Computed values

Compound	Symmetry	Case	Method	Remark	Result	measured
rhombohedral HfNbC	R3m, rhombohedral	-	GGA-PBEsol	-	average DOS within approximately ±0.2 eV of the Fermi level 0.642 states/eV per atom; Fermi velocity averaged over the Fermi surface 3.907 10⁵ m/s; polycrystalline shear modulus in the Voigt-Reuss-Hill approximation 51.98 GPa; polycrystalline Young's modulus (Hill) 142.6 GPa; elastic constant C11 333.8 GPa; elastic constant C12 118.9 GPa	-
monoclinic RhCuTe4	P2/m, monoclinic	+0.8% axial strain in the [100] direction	r²SCAN+D3(BJ)	-	average DOS within approximately ±0.2 eV of the Fermi level 0.335 states/eV per atom	-
tetragonal Ni2Cu2Al	I4/mmm, tetragonal	(001)-plane biaxial strain: +1%	r²SCAN	-	average DOS within approximately ±0.2 eV of the Fermi level 0.433 states/eV per atom; ΔE vs. the undeformed cell 0.767 meV atom⁻¹; half-trace of the in-plane stress tensor (compression negative) 1.051 GPa	-
tetragonal CaTi2Ir2	I4/mmm, tetragonal	pressure: 2.5 GPa	rMS-RPBEl	-	average DOS within approximately ±0.2 eV of the Fermi level 0.785 states/eV per atom	-
LuWO4	Cmmm	-	HSE	-	average DOS within approximately ±0.2 eV of the Fermi level 0.364 states/eV per atom	-
cubic ScPdCuSn	F-43m, cubic	-	HSE	-	average DOS within approximately ±0.2 eV of the Fermi level 0.262 states/eV per atom; Fermi velocity averaged over the Fermi surface 6.466 10⁵ m/s; polycrystalline shear modulus in the Voigt-Reuss-Hill approximation 35.09 GPa; polycrystalline Young's modulus (Hill) 95.90 GPa; elastic constant C11 135.5 GPa; elastic constant C12 111.8 GPa	-
rhombohedral CuAgSn	R-3m, rhombohedral	-	r²SCAN	-	average DOS within approximately ±0.2 eV of the Fermi level 0.300 states/eV per atom; directionally averaged bare plasma frequency 6.407 eV; bare in-plane plasma frequency ωp,ab 7.171 eV; unscreened plasma frequency along c 4.508 eV; (ρλ)_avg over directions 12.85 10⁻¹⁶ Ω m²; basal-plane ρλ 10.53 10⁻¹⁶ Ω m²	-
trigonal Ni2Zn2Ge	P-3m1, trigonal	-	GGA-PBEsol	doubtful: the average over energy may be far from the value at the Fermi level itself, and can even change the other way	average DOS within approximately ±0.2 eV of the Fermi level 0.433 states/eV per atom	-
cubic Ni	Pm-3n, cubic	-	r²SCAN+rVV10	-	average DOS within approximately ±0.2 eV of the Fermi level 1.931 states/eV per atom; spin polarisation near the Fermi level -85.67 %; maximum atom-resolved spin moment 0.753 μB	Ni (fcc, Fm-3m): ordered moment 0.6 μB (for Ni, 0 K, neutron diffraction)
hexagonal TaN	P-62m, hexagonal	(0001)-plane biaxial strain: +1.6%	GGA-PBEsol	-	average DOS within approximately ±0.2 eV of the Fermi level 0.100 states/eV per atom; ΔE vs. the undeformed cell 12.37 meV atom⁻¹; half-trace of the in-plane stress tensor (compression negative) 10.76 GPa	-
ZnAg3	Pmmm	on the lattice of MgAg3	DFT-LDA	-	average DOS within approximately ±0.2 eV of the Fermi level 0.301 states/eV per atom; Fermi velocity averaged over the Fermi surface 11.10 10⁵ m/s	-
CaScSeS	R3m	-	HSE	-	average DOS within approximately ±0.2 eV of the Fermi level 0.360 states/eV per atom; Fermi velocity averaged over the Fermi surface 5.757 10⁵ m/s; polycrystalline shear modulus in the Voigt-Reuss-Hill approximation 51.22 GPa; polycrystalline Young's modulus (Hill) 125.1 GPa; elastic constant C11 139.1 GPa; elastic constant C12 35.19 GPa	-
orthorhombic LaPd2SbAs	Cmcm, orthorhombic	-	r²SCAN	-	average DOS within approximately ±0.2 eV of the Fermi level 0.305 states/eV per atom	-
hexagonal Ca3AuAl3Si2	P-62m, hexagonal	using the Ca3NiAl3Si2 cell parameters	HSE	-	average DOS within approximately ±0.2 eV of the Fermi level 0.120 states/eV per atom	-
cubic IrNi	Pm-3m, cubic	-	GGA-PBEsol	-	average DOS within approximately ±0.2 eV of the Fermi level 1.156 states/eV per atom; Fermi velocity averaged over the Fermi surface 4.035 10⁵ m/s; elastic constant C11 303.1 GPa; elastic constant C12 313.7 GPa; elastic constant C44 226.3 GPa	-
orthorhombic LaSn	Cmcm, orthorhombic	-	LAK	-	average DOS within approximately ±0.2 eV of the Fermi level 0.672 states/eV per atom; Fermi velocity averaged over the Fermi surface 3.910 10⁵ m/s	-
monoclinic NbNi4Ga	C2/m, monoclinic	(010)-plane biaxial strain: -1%	r²SCAN	-	average DOS within approximately ±0.2 eV of the Fermi level 0.599 states/eV per atom; ΔE vs. the undeformed cell 1.269 meV atom⁻¹; half-trace of the in-plane stress tensor (compression negative) -1.871 GPa	-
RhPdCu6	P4/mmm	on the lattice of RhNiCu6	MS2	doubtful	average DOS within approximately ±0.2 eV of the Fermi level 0.665 states/eV per atom	-
orthorhombic Ta2WMoN4	Pmm2, orthorhombic	-	r²SCAN	-	average DOS within approximately ±0.2 eV of the Fermi level 0.387 states/eV per atom	-
rhombohedral BiAlPAs	R3m, rhombohedral	-	MS-PBEl	-	average DOS within approximately ±0.2 eV of the Fermi level 0.309 states/eV per atom	-
rhombohedral ZrTe2	R-3m, rhombohedral	pressure: 1.5 GPa	r²SCAN+D3(BJ)-ATM+SOC	-	average DOS within approximately ±0.2 eV of the Fermi level 0.252 states/eV per atom; Fermi velocity averaged over the Fermi surface 4.915 10⁵ m/s	-
tetragonal Y4MgAg	P4/mmm, tetragonal	-	DFT-LDA	-	average DOS within approximately ±0.2 eV of the Fermi level 1.617 states/eV per atom	-
tetragonal HfTiMoNi	P4mm, tetragonal	using the HfTiMoPd cell parameters	r²SCAN+SOC	-	average DOS within approximately ±0.2 eV of the Fermi level 0.845 states/eV per atom; Fermi velocity averaged over the Fermi surface 3.348 10⁵ m/s	-
C49 ZrSi2	-	pressure: 3 GPa	HSE	-	average DOS within approximately ±0.2 eV of the Fermi level 0.210 states/eV per atom	-
PtCu	P4/nmm	on the lattice of PtAu	HISS+SOC	-	average DOS within approximately ±0.2 eV of the Fermi level 0.411 states/eV per atom; Fermi velocity averaged over the Fermi surface 7.387 10⁵ m/s	-
hexagonal ordered Mo0.5W0.5N	P-6m2, hexagonal	using the ZrWN2 cell parameters	GGA-PBEsol	-	average DOS within approximately ±0.2 eV of the Fermi level 0.772 states/eV per atom; Fermi velocity averaged over the Fermi surface 4.154 10⁵ m/s	-
orthorhombic LaYCo	Immm, orthorhombic	+0.8% axial strain in the [100] direction	r²SCAN	-	average DOS within approximately ±0.2 eV of the Fermi level 0.842 states/eV per atom; ΔE vs. the undeformed cell 0.453 meV atom⁻¹; σ (uniaxial, tension positive) 0.570 GPa	-
cubic AuSnBi	F-43m, cubic	-	SCAN	doubtful	average DOS within approximately ±0.2 eV of the Fermi level 0.355 states/eV per atom	-
trigonal Ta2V2CN	P3m1, trigonal	using the Ta2Nb2CN cell parameters	SOGGA	-	average DOS within approximately ±0.2 eV of the Fermi level 0.539 states/eV per atom	-
PtNiCuAl3	P3m1	+2.4% uniaxial strain along [1-100]	r²SCAN+rVV10	-	average DOS within approximately ±0.2 eV of the Fermi level 0.240 states/eV per atom; σ (uniaxial, tension positive) 3.309 GPa	-
rhombohedral BaNi2Cd	R-3m, rhombohedral	using the BaRh2Cd cell parameters	rMS-RPBEl	-	average DOS within approximately ±0.2 eV of the Fermi level 0.749 states/eV per atom; Fermi velocity averaged over the Fermi surface 4.212 10⁵ m/s	-
trigonal AgIn2SnBi	P3m1, trigonal	-	GGA-PBEsol	-	average DOS within approximately ±0.2 eV of the Fermi level 0.464 states/eV per atom	-